First-principles data

formula & symmetry & theory & energy of mixing from ZnS and ZnSe in the F-43m structure [meV/atom] \\
\hline
S$_3$SeZn$_4$ & P$\bar{4}$3m, No. 215 & rSCAN & 8.059 \\